| compound | symmetry | case | functional | remark | energy of formation [eV/atom] |
|---|---|---|---|---|---|
| InGa3O6 | R-3 | R-3 order with 50% unlike pairs | DFT (LDA) | doubtful: it includes the strain energy of another functional's geometry | -2.10 |